Computed values

Compound & Symmetry & Functional & Remark & Enthalpy of formation [eV per atom] \\
\hline
trigonal Ag7Cu2Sn3 & P3m1, trigonal & PET-OMat-S (machine-learned potential) & - & 0.12 \\
hexagonal Hf6P2As & P-62m, hexagonal & r²SCAN & - & -0.90 \\
tetragonal MgAg5P & P4/mmm, tetragonal & MS-B86bl & - & -0.01 \\
trigonal W3ReS7Te & P3m1, trigonal & LDA & doubtful: it includes the strain energy of another functional's geometry & -0.74 \\